DFT results

Task: estimate the r²SCAN result for Al on Mo's site next to a vacancy of Mo in Mo (Im-3m) (in the lowest form on its migration path) (remark: a rival form or path lies close; the same calculation in PBEsol missed its lab check).
Answer: relaxation volume ΔV_rel -6.6 Å3

Q: What does r2SCAN+rVV10 give for one CO molecule on free-standing monolayer h-BN with a triangular nine-atom hole (six B and three N) whose 9 rim atoms each carry one H (in its physisorption well on the way out)?
A: The O-C bond length in the molecule is 1.136 Å, the largest shift in position of a sheet atom is 0.02 Å and the net spin magnetic moment μs is 0.00 μ_B.

Task: estimate the HSE06-D3(BJ)//r2SCAN+rVV10 with a ωB97M-V cluster correction result for the etch step (*N)2(*NH)SiF + HCl(g) + NH3(g) → (*N)2SiClF···*NH2 + NH3(g) (HCl adding across the Si-N back bond (to *NH), with NH3 as the proton's relay) on β-Si3N4(0001) with surface group densities of 6.0 nm⁻² for NH2 and 6.0 nm⁻² for NH (cell area 1.50 nm²) (remark: r2SCAN+rVV10 missed its lab check on barriers; a higher saddle may lie on the way; the saddle covers only a later part of the step; the saddle covers only part of the step).
Answer: reverse barrier from an intermediate 1.95 eV

Q: What does ωB97M-V//ωB97X-D3(BJ) give for the gas-phase dissociative ionization e⁻ + IrMe2 → IrMe⁺ + CH3 + 2 e⁻ (remark: not checked against measurements)?
A: The Eth (thermochemical, 0 K) is 10.90 eV.

Task: estimate the harmonic transition-state theory on RPBE//rev-vdW-DF2 result for the reaction Ta(N(CH3)2)2(NH)* + H* → Ta(N(CH3)2)(NH)* + HN(CH3)2* on N-terminated ε-TaN(10-11) (remark: the saddle is only one stage's, and another may be higher; DFT didn't follow the whole path).
Answer: log₁₀(k1/s⁻¹), forward step, per site with θ = 1 for each adsorbed reactant, T = 200 °C -11.7, log₁₀(k1/s⁻¹), forward step, per site with θ = 1 for each adsorbed reactant, T = 300 °C -7.2, log₁₀(k1/s⁻¹), forward step, per site with θ = 1 for each adsorbed reactant, T = 400 °C -4.1 and log10 kb (s⁻¹ per site, unit coverages) at 300 °C 4.3

Q: What does r2SCAN+rVV10 give for a freestanding (001)-oriented HfO2 thin film 6 cation layers thick, cut from the ferroelectric orthorhombic Pca2_1 phase (bulk polarization along c, 1×2 supercell, OH⁻ on the positive termination and H⁺ on the negative one, each at a coverage of 2 per 52 Å² cell) (remark: not checked against measurements)?
A: The surface energy σ (mean of both faces, relative to the crystal and free H2O at 0 K) is 1.48 J/m², the formation energy relative to monoclinic P21/c bulk and gas-phase H2O at 0 K is 447.5 meV per cation and the bulk energy of the parent phase with respect to monoclinic P21/c bulk is 44.8 meV per cation.

Task: estimate the HSE06 ΔSCF on r2SCAN+rVV10 geometries result for a C atom (in C5H9O2; bonded to 3 H and C; one of 2 alike) of reacted acetylacetone (enol) (turned into C5H9O2 (with H from the slab, on Si)) on fully H-covered Si(111) (one terminal H per top Si) (θ = 0.87 nm⁻²) (remark: other products may be lower).
Answer: C 1s binding energy (referenced to the vacuum level of the adsorbate-free surface, calibrated to one measured line) 289.37 eV

Task: estimate the r²SCAN result for a pair made of an Al substitutional on Zr and H at an interstitial site (Al_Zr–H_i) in monoclinic hafnium zirconate (Pc, No. 7) (defect with net charge -2 in the polar orthorhombic polymorph, (001) planes occupied alternately by hafnium and zirconium) (remark: such values missed their lab check).
Answer: initial-state chemical shift of the oxygen 1s binding energy, referenced to the perfect lattice, for the atom with the higher value of 2 distinct kinds lying 3.1 Å from the centre of the defect -0.25 eV, mean initial-state O 1s binding energy shift of 2 atoms at 3.3 Å from the defect centre, relative to the pristine crystal -0.34 eV, O 1s binding energy shift relative to defect-free bulk in the initial-state approximation (single atom 3.4 Å from the defect centre) -0.36 eV, O 1s binding energy shift relative to defect-free bulk in the initial-state approximation (single atom 3.6 Å from the defect centre) -0.20 eV, O 1s binding energy shift relative to defect-free bulk in the initial-state approximation (single atom 3.8 Å from the defect centre) -0.04 eV and O 1s binding energy shift relative to defect-free bulk in the initial-state approximation (single atom 5.0 Å from the defect centre) -0.65 eV

Task: estimate the HSE06 on r2SCAN geometries result for a Zn atom (bonded to 4 O; to 5 O without the defect; 3.90 Å from the defect) at an O vacancy holding two H (charge +2; as one H on metal and a hydroxyl; the missing O was bonded to 2 Ga and 1 Zn; nearest metals Ga at 1.9 Å, Ga at 1.9 Å, Zn at 2.6 Å, In at 3.6 Å and Ga at 3.8 Å) in low-density amorphous InGaZnO4 (5.24 g/cm³) (remark: such values missed their lab check; a learned potential made the glass).
Answer: C_Q (e²qQ/h) of ⁶⁷Zn 23.8 MHz

Q: What does transition-state theory on r2SCAN+rVV10 give for one Ar atom in a-GeS2 (single-cell bottleneck, center-to-nearest-atom distance 2.53 Å in the pristine glass, closest approach 3.02 Å between Ar and S) (remark: not checked against measurements; a learned potential made the glass; the top is approximate, as no saddle converged; uncertain by an order of magnitude or more; a real film may be far more permeable)?
A: The log10 permeability coefficient (mol m⁻¹ s⁻¹ Pa⁻¹) for that cell at 25 °C, dilute gas is -23.4, the log10 permeability coefficient (mol m⁻¹ s⁻¹ Pa⁻¹) for that cell at 200 °C, dilute gas is -19.9 and the log10 permeability coefficient (mol m⁻¹ s⁻¹ Pa⁻¹) for that cell at 400 °C, dilute gas is -18.1.

Task: estimate the transition-state theory on r2SCAN+rVV10 result for the reaction Si-Si + NH3 → Si-NH2 + H-Si of one molecule with one Si-Si bond in a-Si:H with C_H = 10 at.% (simulation cell: H12Si108) (at a 2.37 Å bond chosen as representative, where the Si under attack is bound to 4 Si and the departing Si to 4 Si, the latter's back bonds at 90°, 96° and 116° to the bond) (remark: not checked against measurements; a learned potential made the glass; other bonds change too; some cells of the glass have a lower form; may be several orders of magnitude too high; the highest of 2 saddles; no tunnelling or back reaction).
Answer: log10 of the reaction rate per bond in s⁻¹ at 25 °C, in equilibrium with the gas at 1 bar -43.8

Task: estimate the r2SCAN ΔSCF on r2SCAN+rVV10 geometries result for a Cl atom (in Cl3Hf; bonded to Hf, and to Ru of the surface) of reacted HfCl4 (split into Cl3Hf (on Al and Ru) and Cl (on Al and Ru)) on clean RuAl(110) (θ = 1.00 nm⁻²) (remark: not checked against measurements; other products may be lower).
Answer: Cl 2p3/2 XPS chemical shift referenced to Cl bonded to Hf in the free HfCl4 molecule after addition of the adsorbate-free surface's work function -2.48 eV, Cl 2p3/2 initial-state shift vs. Hf-bound Cl in HfCl4(g), adsorbate-free surface work function added 0.07 eV and final-state component ΔE_final of the Cl 2p3/2 shift from Cl bonded to Hf in HfCl4 gas, after addition of the work function of the surface without adsorbate -2.55 eV